With r2SCAN + T-matrix and Boltzmann transport, we obtain for the point defect C_P in GaP (q = -1, n_def = 1 × 10²⁰ cm⁻³, no scattering by free carriers) (remark: this method missed its lab check on dopants that give free carriers; the defect's scattering is probably a little low) a mean phonon-defect scattering rate from the force-constant change alone (0.5 THz) of 0.00081 ns⁻¹, a mean phonon-defect scattering rate from the force-constant change alone (1 THz) of 0.022 ns⁻¹, a mean phonon-defect scattering rate from the force-constant change alone (1.5 THz) of 0.20 ns⁻¹, a mean phonon-defect scattering rate from the force-constant change alone (2 THz) of 1.3 ns⁻¹ and a mean phonon-defect scattering rate from the force-constant change alone (3 THz) of 21 ns⁻¹.
Calculations on S on As's site in zinc-blende InAs [F-43m] (charge +1, no free-carrier scattering, 1e20 defects/cm³) with HSE06 (partly with r2SCAN force constants) + T-matrix and Boltzmann transport (remark: the same calculation in r2SCAN missed its lab check on dopants that give free carriers; the defect's scattering is probably a little low) yield a mean phonon-defect scattering rate from the force-constant change alone (0.5 THz) of 0.0045 ns⁻¹, a mean phonon-defect scattering rate from the force-constant change alone (1 THz) of 0.25 ns⁻¹, a mean phonon-defect scattering rate from the force-constant change alone (1.5 THz) of 5.1 ns⁻¹ and a mean phonon-defect scattering rate from the force-constant change alone (2 THz) of 10 ns⁻¹.
Calculations on the point defect Pb_Ge in Ge (with 1 × 10²⁰ cm⁻³ of charge-neutral defects) with HSE06 (partly with r2SCAN force constants) + T-matrix and Boltzmann transport (remark: the same calculation in r2SCAN missed its lab check) yield a mean phonon-defect scattering rate from the force-constant change alone (0.5 THz) of 0.0045 ns⁻¹, a mean phonon-defect scattering rate from the force-constant change alone (1 THz) of 0.079 ns⁻¹, a mean phonon-defect scattering rate from the force-constant change alone (1.5 THz) of 0.76 ns⁻¹, a mean phonon-defect scattering rate from the force-constant change alone (2 THz) of 30 ns⁻¹, a mean phonon-defect scattering rate from the force-constant change alone (3 THz) of 23 ns⁻¹ and a mean phonon-defect scattering rate from the force-constant change alone (4 THz) of 6.1 ns⁻¹.
Calculations on Er on Zn's site in wurtzite ZnO [P63mc] (charge +1, no free-carrier scattering, 1e20 defects/cm³) with PBEsol (partly with r2SCAN force constants) + T-matrix and Boltzmann transport (remark: the same calculation in r2SCAN missed its lab check on dopants that give free carriers; the defect's scattering is probably a little low; the longest shear waves are probably too slow) yield a mean phonon-defect scattering rate from the force-constant change alone (0.5 THz) of 0.41 ns⁻¹ and a mean phonon-defect scattering rate from the force-constant change alone (1 THz) of 6.0 ns⁻¹.
With r2SCAN + T-matrix and Boltzmann transport, we obtain for Mn on Ge's site in zinc-blende GeSi [F-43m] (ordered model, neutral, 3 unpaired electrons, 1e20 defects/cm³) (remark: this method missed its lab check; leaves out scattering by the defect's spin or reorientation; rough, as its electronic state depends on the k-points; the real, disordered material conducts heat much less well) a mean phonon-defect scattering rate from the force-constant change alone (0.5 THz) of 0.36 ns⁻¹, a mean phonon-defect scattering rate from the force-constant change alone (1 THz) of 11 ns⁻¹, a mean phonon-defect scattering rate from the force-constant change alone (1.5 THz) of 270 ns⁻¹, a mean phonon-defect scattering rate from the force-constant change alone (2 THz) of 160 ns⁻¹, a mean phonon-defect scattering rate from the force-constant change alone (3 THz) of 110 ns⁻¹ and a mean phonon-defect scattering rate from the force-constant change alone (4 THz) of 80 ns⁻¹.
Calculations on the point defect Hf_Si in 4H-SiC (4H phase, k-type Si position, uncharged, defect conc. 1E20/cm3) with HSE06 (partly with r2SCAN force constants) + T-matrix and Boltzmann transport (remark: the same calculation in r2SCAN missed its lab check; from a small supercell, whose images affect the defect strongly) yield a mean phonon-defect scattering rate from the force-constant change alone (2 THz) of 0.30 ns⁻¹, a mean phonon-defect scattering rate from the force-constant change alone (3 THz) of 1.7 ns⁻¹, a mean phonon-defect scattering rate from the force-constant change alone (4 THz) of 6.8 ns⁻¹, a mean phonon-defect scattering rate from the force-constant change alone (6 THz) of 97 ns⁻¹, a mean phonon-defect scattering rate from the force-constant change alone (8 THz) of 130 ns⁻¹ and a mean phonon-defect scattering rate from the force-constant change alone (12 THz) of 35 ns⁻¹.
With HSE06 (partly with r2SCAN force constants) + T-matrix and Boltzmann transport, we obtain for Ge on P's site in zinc-blende BP [F-43m] (charge -1, no free-carrier scattering, 1e20 defects/cm³) (remark: the same calculation in r2SCAN missed its lab check on dopants that give free carriers) a mean phonon-defect scattering rate from the force-constant change alone (1.5 THz) of 0.0022 ns⁻¹, a mean phonon-defect scattering rate from the force-constant change alone (2 THz) of 0.0066 ns⁻¹, a mean phonon-defect scattering rate from the force-constant change alone (3 THz) of 0.033 ns⁻¹, a mean phonon-defect scattering rate from the force-constant change alone (4 THz) of 0.12 ns⁻¹, a mean phonon-defect scattering rate from the force-constant change alone (6 THz) of 1.8 ns⁻¹ and a mean phonon-defect scattering rate from the force-constant change alone (8 THz) of 15 ns⁻¹.
With r2SCAN + T-matrix and Boltzmann transport, we obtain for the point defect C_O in β-Ga2O3 [C2/m] (O site (CN = 3, incl. 2 Ga_tet), net charge +4, off-site C after relaxation, interstitial-vacancy-pair-like, excl. free-carrier scattering, defect conc. 1E20/cm3) (remark: this method missed its lab check on dopants that give free carriers; the defect's scattering is probably a little low; rough, as a distortion around the defect is nearly unstable) a mean phonon-defect scattering rate from the force-constant change alone (1.5 THz) of 97 ns⁻¹, a mean phonon-defect scattering rate from the force-constant change alone (2 THz) of 290 ns⁻¹, a mean phonon-defect scattering rate from the force-constant change alone (3 THz) of 310 ns⁻¹, a mean phonon-defect scattering rate from the force-constant change alone (4 THz) of 240 ns⁻¹ and a mean phonon-defect scattering rate from the force-constant change alone (6 THz) of 210 ns⁻¹.
Calculations on the point defect Be_Al in zinc blende AlP [F-43m] (q = -1, n_def = 1 × 10²⁰ cm⁻³, no scattering by free carriers) with PBEsol (partly with r2SCAN force constants) + T-matrix and Boltzmann transport (remark: the same calculation in r2SCAN missed its lab check on dopants that give free carriers; the defect's scattering is probably a little low) yield a mean phonon-defect scattering rate from the force-constant change alone (1 THz) of 0.0057 ns⁻¹, a mean phonon-defect scattering rate from the force-constant change alone (1.5 THz) of 0.044 ns⁻¹, a mean phonon-defect scattering rate from the force-constant change alone (2 THz) of 0.20 ns⁻¹, a mean phonon-defect scattering rate from the force-constant change alone (3 THz) of 2.3 ns⁻¹, a mean phonon-defect scattering rate from the force-constant change alone (4 THz) of 14 ns⁻¹ and a mean phonon-defect scattering rate from the force-constant change alone (6 THz) of 5.9 ns⁻¹.
With PBEsol (partly with r2SCAN force constants) + T-matrix and Boltzmann transport, we obtain for the point defect P_Al in AlN (with 1 × 10²⁰ cm⁻³ of charge-neutral defects) (remark: the same calculation in r2SCAN missed its lab check) a mean phonon-defect scattering rate from the force-constant change alone (2 THz) of 4.2 ns⁻¹, a mean phonon-defect scattering rate from the force-constant change alone (3 THz) of 49 ns⁻¹, a mean phonon-defect scattering rate from the force-constant change alone (4 THz) of 300 ns⁻¹, a mean phonon-defect scattering rate from the force-constant change alone (6 THz) of 92 ns⁻¹, a mean phonon-defect scattering rate from the force-constant change alone (8 THz) of 120 ns⁻¹ and a mean phonon-defect scattering rate from the force-constant change alone (12 THz) of 120 ns⁻¹.
With r2SCAN + T-matrix and Boltzmann transport, we obtain for the point defect Y_Al in alpha-Al2O3 (with 1 × 10²⁰ cm⁻³ of charge-neutral defects) (remark: this method missed its lab check) a mean phonon-defect scattering rate from the force-constant change alone (2 THz) of 0.59 ns⁻¹, a mean phonon-defect scattering rate from the force-constant change alone (3 THz) of 3.6 ns⁻¹, a mean phonon-defect scattering rate from the force-constant change alone (4 THz) of 16 ns⁻¹, a mean phonon-defect scattering rate from the force-constant change alone (6 THz) of 150 ns⁻¹, a mean phonon-defect scattering rate from the force-constant change alone (8 THz) of 130 ns⁻¹ and a mean phonon-defect scattering rate from the force-constant change alone (12 THz) of 150 ns⁻¹.
Calculations on the point defect Ni_In in c-In2O3 (1 × 10²⁰ cm⁻³ defects in the +1 charge state on S6 indium sites, excluding phonon scattering by free carriers) with PBEsol (partly with r2SCAN force constants) + T-matrix and Boltzmann transport (remark: the same calculation in r2SCAN missed its lab check on dopants that give free carriers; the defect's scattering is probably a little low; the change in the bonds probably reaches beyond the atoms calculated) yield a mean phonon-defect scattering rate from the force-constant change alone (0.5 THz) of 0.024 ns⁻¹, a mean phonon-defect scattering rate from the force-constant change alone (1 THz) of 0.32 ns⁻¹, a mean phonon-defect scattering rate from the force-constant change alone (1.5 THz) of 1.3 ns⁻¹, a mean phonon-defect scattering rate from the force-constant change alone (2 THz) of 4.1 ns⁻¹, a mean phonon-defect scattering rate from the force-constant change alone (3 THz) of 31 ns⁻¹ and a mean phonon-defect scattering rate from the force-constant change alone (4 THz) of 51 ns⁻¹.
Calculations on the point defect B_Al in AlSb (with 1 × 10²⁰ cm⁻³ of charge-neutral defects) with HSE06 (partly with r2SCAN force constants) + T-matrix and Boltzmann transport (remark: the same calculation in r2SCAN missed its lab check) yield a mean phonon-defect scattering rate from the force-constant change alone (0.5 THz) of 0.020 ns⁻¹, a mean phonon-defect scattering rate from the force-constant change alone (1 THz) of 0.43 ns⁻¹, a mean phonon-defect scattering rate from the force-constant change alone (1.5 THz) of 4.7 ns⁻¹, a mean phonon-defect scattering rate from the force-constant change alone (2 THz) of 27 ns⁻¹ and a mean phonon-defect scattering rate from the force-constant change alone (3 THz) of 77 ns⁻¹.
With HSE06 (partly with r2SCAN force constants) + T-matrix and Boltzmann transport, we obtain for the point defect P_Hf in monoclinic HfO2 (off-centre P configuration, q = -1, n_def = 1 × 10^20 cm^-3, phonon–electron scattering omitted) (remark: the same calculation in r2SCAN missed its lab check on dopants that give free carriers; the defect's scattering is probably a little low; the host's anharmonic force constants fit less well than usual) a mean phonon-defect scattering rate from the force-constant change alone (1.5 THz) of 3.3 ns⁻¹, a mean phonon-defect scattering rate from the force-constant change alone (2 THz) of 14 ns⁻¹, a mean phonon-defect scattering rate from the force-constant change alone (3 THz) of 66 ns⁻¹, a mean phonon-defect scattering rate from the force-constant change alone (4 THz) of 72 ns⁻¹, a mean phonon-defect scattering rate from the force-constant change alone (6 THz) of 84 ns⁻¹ and a mean phonon-defect scattering rate from the force-constant change alone (8 THz) of 100 ns⁻¹.
With HSE06 (partly with r2SCAN force constants) + T-matrix and Boltzmann transport, we obtain for the point defect H_N in beta-Si3N4 (N 2c site on the threefold axis, +2 charge state, free-carrier scattering neglected, defect concentration 1 × 10²⁰ cm⁻³) (remark: the same calculation in r2SCAN missed its lab check on dopants that give free carriers; the defect's scattering is probably a little low; this method makes the pure crystal's conductivity far too high; rough, as a distortion around the defect is nearly unstable) a mean phonon-defect scattering rate from the force-constant change alone (2 THz) of 0.86 ns⁻¹, a mean phonon-defect scattering rate from the force-constant change alone (3 THz) of 35 ns⁻¹, a mean phonon-defect scattering rate from the force-constant change alone (4 THz) of 86 ns⁻¹, a mean phonon-defect scattering rate from the force-constant change alone (6 THz) of 110 ns⁻¹, a mean phonon-defect scattering rate from the force-constant change alone (8 THz) of 110 ns⁻¹ and a mean phonon-defect scattering rate from the force-constant change alone (12 THz) of 110 ns⁻¹.
Calculations on the point defect Ga_Sn in rutile SnO2 [P4_2/mnm] (q = -1, n_def = 1 × 10²⁰ cm⁻³, no scattering by free carriers) with HSE06 (partly with r2SCAN force constants) + T-matrix and Boltzmann transport (remark: the same calculation in r2SCAN missed its lab check on dopants that give free carriers; the defect's scattering is probably a little low) yield a mean phonon-defect scattering rate from the force-constant change alone (1.5 THz) of 0.28 ns⁻¹, a mean phonon-defect scattering rate from the force-constant change alone (2 THz) of 0.93 ns⁻¹, a mean phonon-defect scattering rate from the force-constant change alone (3 THz) of 7.9 ns⁻¹, a mean phonon-defect scattering rate from the force-constant change alone (4 THz) of 31 ns⁻¹, a mean phonon-defect scattering rate from the force-constant change alone (6 THz) of 33 ns⁻¹ and a mean phonon-defect scattering rate from the force-constant change alone (8 THz) of 44 ns⁻¹.
Calculations on the point defect Bi_In in InP (with 1 × 10²⁰ cm⁻³ of charge-neutral defects) with PBEsol (partly with r2SCAN force constants) + T-matrix and Boltzmann transport (remark: the same calculation in r2SCAN missed its lab check; from a small supercell, whose images affect the defect strongly) yield a mean phonon-defect scattering rate from the force-constant change alone (0.5 THz) of 0.30 ns⁻¹, a mean phonon-defect scattering rate from the force-constant change alone (1 THz) of 9.5 ns⁻¹, a mean phonon-defect scattering rate from the force-constant change alone (1.5 THz) of 87 ns⁻¹, a mean phonon-defect scattering rate from the force-constant change alone (2 THz) of 32 ns⁻¹ and a mean phonon-defect scattering rate from the force-constant change alone (3 THz) of 1.8 ns⁻¹.
With r2SCAN + T-matrix and Boltzmann transport, we obtain for the point defect In_B in zinc blende BAs (with 1 × 10²⁰ cm⁻³ of charge-neutral defects) (remark: this method missed its lab check) a mean phonon-defect scattering rate from the force-constant change alone (1.5 THz) of 0.20 ns⁻¹, a mean phonon-defect scattering rate from the force-constant change alone (2 THz) of 0.72 ns⁻¹, a mean phonon-defect scattering rate from the force-constant change alone (3 THz) of 6.3 ns⁻¹, a mean phonon-defect scattering rate from the force-constant change alone (4 THz) of 100 ns⁻¹, a mean phonon-defect scattering rate from the force-constant change alone (6 THz) of 64 ns⁻¹ and a mean phonon-defect scattering rate from the force-constant change alone (8 THz) of 36 ns⁻¹.
Calculations on the point defect B_Mg in MgO (off-centre B configuration, q = -1, n_def = 1 × 10^20 cm^-3, phonon–electron scattering omitted) with PBEsol (partly with r2SCAN force constants) + T-matrix and Boltzmann transport (remark: the same calculation in r2SCAN missed its lab check on dopants that give free carriers; the defect's scattering is probably a little low) yield a mean phonon-defect scattering rate from the force-constant change alone (2 THz) of 1.2 ns⁻¹, a mean phonon-defect scattering rate from the force-constant change alone (3 THz) of 9.8 ns⁻¹, a mean phonon-defect scattering rate from the force-constant change alone (4 THz) of 140 ns⁻¹, a mean phonon-defect scattering rate from the force-constant change alone (6 THz) of 190 ns⁻¹, a mean phonon-defect scattering rate from the force-constant change alone (8 THz) of 160 ns⁻¹ and a mean phonon-defect scattering rate from the force-constant change alone (12 THz) of 210 ns⁻¹.
Calculations on the point defect Na_B in cubic BN (charge state +1, 3 unpaired electrons, free-carrier scattering neglected, defect concentration 1 × 10²⁰ cm⁻³) with PBEsol (partly with r2SCAN force constants) + T-matrix and Boltzmann transport (remark: the same calculation in r2SCAN missed its lab check on dopants that give free carriers; the defect's scattering is probably a little low; leaves out scattering by the defect's spin or reorientation; from a small supercell, whose images affect the defect strongly) yield a mean phonon-defect scattering rate from the force-constant change alone (3 THz) of 1.6 ns⁻¹, a mean phonon-defect scattering rate from the force-constant change alone (4 THz) of 8.2 ns⁻¹, a mean phonon-defect scattering rate from the force-constant change alone (6 THz) of 350 ns⁻¹, a mean phonon-defect scattering rate from the force-constant change alone (8 THz) of 390 ns⁻¹, a mean phonon-defect scattering rate from the force-constant change alone (12 THz) of 95 ns⁻¹ and a mean phonon-defect scattering rate from the force-constant change alone (16 THz) of 130 ns⁻¹.
Calculations on the vanadium interstitial in Si (charge state +2, 3 unpaired electrons, free-carrier scattering neglected, defect concentration 1 × 10²⁰ cm⁻³) with HSE06 (partly with r2SCAN force constants) + T-matrix and Boltzmann transport (remark: the same calculation in r2SCAN missed its lab check on dopants that give free carriers; leaves out scattering by the defect's spin or reorientation) yield a mean phonon-defect scattering rate from the force-constant change alone (1 THz) of 0.017 ns⁻¹, a mean phonon-defect scattering rate from the force-constant change alone (1.5 THz) of 0.095 ns⁻¹, a mean phonon-defect scattering rate from the force-constant change alone (2 THz) of 0.36 ns⁻¹, a mean phonon-defect scattering rate from the force-constant change alone (3 THz) of 4.0 ns⁻¹, a mean phonon-defect scattering rate from the force-constant change alone (4 THz) of 46 ns⁻¹ and a mean phonon-defect scattering rate from the force-constant change alone (6 THz) of 110 ns⁻¹.
Calculations on the point defect S_O in rutile GeO2 [P4_2/mnm] (with 1 × 10²⁰ cm⁻³ of charge-neutral defects) with HSE06 (partly with r2SCAN force constants) + T-matrix and Boltzmann transport (remark: the same calculation in r2SCAN missed its lab check) yield a mean phonon-defect scattering rate from the force-constant change alone (1.5 THz) of 0.58 ns⁻¹, a mean phonon-defect scattering rate from the force-constant change alone (2 THz) of 2.0 ns⁻¹, a mean phonon-defect scattering rate from the force-constant change alone (3 THz) of 20 ns⁻¹, a mean phonon-defect scattering rate from the force-constant change alone (4 THz) of 77 ns⁻¹, a mean phonon-defect scattering rate from the force-constant change alone (6 THz) of 80 ns⁻¹ and a mean phonon-defect scattering rate from the force-constant change alone (8 THz) of 67 ns⁻¹.
Calculations on the point defect F_i in GaN (q = -1, n_def = 1 × 10²⁰ cm⁻³, no scattering by free carriers) with r2SCAN + T-matrix and Boltzmann transport (remark: this method missed its lab check on dopants that give free carriers; the defect's scattering is probably a little low) yield a mean phonon-defect scattering rate from the force-constant change alone (1 THz) of 0.056 ns⁻¹, a mean phonon-defect scattering rate from the force-constant change alone (1.5 THz) of 0.27 ns⁻¹, a mean phonon-defect scattering rate from the force-constant change alone (2 THz) of 0.81 ns⁻¹, a mean phonon-defect scattering rate from the force-constant change alone (3 THz) of 3.7 ns⁻¹, a mean phonon-defect scattering rate from the force-constant change alone (4 THz) of 13 ns⁻¹ and a mean phonon-defect scattering rate from the force-constant change alone (6 THz) of 30 ns⁻¹.
Calculations on vanadium on a lattice site in C [Fd-3m] (off-centre V configuration, q = +1, n_def = 1 × 10^20 cm^-3, phonon–electron scattering omitted) with r2SCAN + T-matrix and Boltzmann transport (remark: this method missed its lab check on dopants that give free carriers) yield a mean phonon-defect scattering rate from the force-constant change alone (4 THz) of 0.27 ns⁻¹, a mean phonon-defect scattering rate from the force-constant change alone (6 THz) of 1.4 ns⁻¹, a mean phonon-defect scattering rate from the force-constant change alone (8 THz) of 4.8 ns⁻¹, a mean phonon-defect scattering rate from the force-constant change alone (12 THz) of 32 ns⁻¹, a mean phonon-defect scattering rate from the force-constant change alone (16 THz) of 170 ns⁻¹ and a mean phonon-defect scattering rate from the force-constant change alone (24 THz) of 130 ns⁻¹.
With PBEsol (partly with r2SCAN force constants) + T-matrix and Boltzmann transport, we obtain for the point defect La_In in ZnInGaO4 [R3m] (ordered structure, neutral charge state, defect concentration 1×10²⁰ cm⁻³) (remark: the same calculation in r2SCAN missed its lab check; the real, disordered material conducts heat much less well) a mean phonon-defect scattering rate from the force-constant change alone (0.5 THz) of 0.0085 ns⁻¹, a mean phonon-defect scattering rate from the force-constant change alone (1 THz) of 0.14 ns⁻¹, a mean phonon-defect scattering rate from the force-constant change alone (1.5 THz) of 1.1 ns⁻¹, a mean phonon-defect scattering rate from the force-constant change alone (2 THz) of 39 ns⁻¹, a mean phonon-defect scattering rate from the force-constant change alone (3 THz) of 21 ns⁻¹ and a mean phonon-defect scattering rate from the force-constant change alone (4 THz) of 33 ns⁻¹.